Calculated properties

- AlN [P63mc], cleavage through a sheet of interstitial Fe in the (10-10) plane, wurtzite structure, 1.62 Fe per nm² or 1 per 4 primitive cells of the plane, neutral cell, cut between atomic planes 1.79 Å apart, with Al and N outermost on both sides: r²SCAN cleavage stress σ at an opening of 0.25 Å (unrelaxed) 31.7 GPa, cleavage stress σ at an opening of 0.45 Å (unrelaxed) 37.0 GPa, cleavage stress σ at an opening of 0.65 Å (unrelaxed) 35.2 GPa, cleavage stress σ at an opening of 0.9 Å (unrelaxed) 29.1 GPa, cleavage stress σ at an opening of 1.4 Å (unrelaxed) 17.1 GPa, cleavage stress σ at an opening of 2.2 Å (unrelaxed) 5.12 GPa
- HfZrO₄ [Pc, no. 7], H–W complex (Hᵢ–W_Hf), total magnetic moment 2 μB for q = +1 and 1 μB for q = 0, metastable configuration at q = +1: HSE (remark: a lower electronic state was found; such energies were too low in their lab check) Franck-Condon photoionization energy for electron release from charge 0 5.06 eV
- bare NiSi(010), in the setting Pnma, whose b is the shortest axis, surface Ni atom (bonded to H and 4 Si, and to Si of the adsorbate; 0.2 Å above the adsorbate-free surface's top heavy atom) beside intact adsorbed SiH3(NEt2), coverage 0.89 per nm²: r2SCAN+rVV10 (remark: the thin slab distorts; the surface is metastable, as it has a lower form) internuclear distance of the nickel-hydrogen bond 1.58 Å, minimum bond distance r_min(Ni–Si) 2.25 Å, longest Ni–Si bond 2.40 Å, interatomic distance of the Ni-Si bond (substrate to adsorbate) 2.21 Å
- gaseous As(OEt), name: ethoxoarsenic: binary-encounter-Bethe (BEB) theory on G0W0 levels//ωB97X-D3(BJ) (remark: not checked against measurements) ⟨σ_ion v⟩ for Maxwellian electrons at kT_e = 2 eV 4.9e-16 m³/s, ⟨σ_ion v⟩ for Maxwellian electrons at kT_e = 3 eV 3.2e-15 m³/s, ⟨σ_ion v⟩ for Maxwellian electrons at kT_e = 5 eV 1.8e-14 m³/s, ⟨σ_ion v⟩ for Maxwellian electrons at kT_e = 10 eV 8.6e-14 m³/s